Simulation summary

Zn2NiLi6Si3 in No. 44 was studied in r²SCAN, where its ratio of the second-largest to the largest principal plasma energy equals 0.95.